DFT results

compound & case & functional & remark & jump length across the barrier [Å] & maximum net host-atom displacement Δr_max for the jump [Å] & hopping barrier for that one jump from its shallower minimum, using coarser settings [eV] & ΔE‡ for that one hop from the deeper to the shallower site (coarser settings) [eV] \\
\hline
silicon-rich hydrogenated amorphous silicon nitride (SiN:H) with 13% H (modelled as Si52N56H16) & one He atom, at one cell's bottleneck, in a ring of 4 Si and 4 N atoms, centred 1.87 Å from the nearest atom of the undisturbed glass, closest contact He to N 2.01 Å & r2SCAN+rVV10 & the glass is a bond-switching model & 6.4 & 0.1 & 1.88 & 2.08 \\
a-SiOₓ (x = 1.75, Si40O70 model) & one N2 molecule, at one cell's bottleneck, in a ring of 7 Si and 6 O atoms, centred 2.38 Å from the nearest atom of the undisturbed glass, closest contact N to O 2.63 Å & r2SCAN+rVV10 & the glass is a bond-switching model & 6.1 & 0.1 & 0.57 & 0.70 \\
amorphous Na2Si2O5 & one H2 molecule, at one cell's bottleneck, in a ring of 2 Na, 3 Si and 5 O atoms, centred 1.74 Å from the nearest atom of the undisturbed glass, closest contact H to O 2.01 Å & r2SCAN+rVV10 & a learned potential made the glass; bonds of the glass change & 6.1 & 2.1 & 0.31 & 0.72 \\
a-SiOₓ (x = 1.5, Si44O66 model) & one HF molecule, at one cell's bottleneck, in a ring of 7 Si and 5 O atoms, centred 2.05 Å from the nearest atom of the undisturbed glass, closest contact H to O 1.43 Å & r2SCAN+rVV10 & the glass is a bond-switching model & 4.9 & 0.1 & 0.65 & 0.71 \\
LaAlO3 glass & one Ne atom, at one cell's bottleneck, in a ring of 1 Al, 3 La and 4 O atoms, centred 1.68 Å from the nearest atom of the undisturbed glass, closest contact Ne to O 2.40 Å & r2SCAN+rVV10 & a learned potential made the glass; bonds of the glass change & 4.4 & 0.2 & 0.91 & 1.17 \\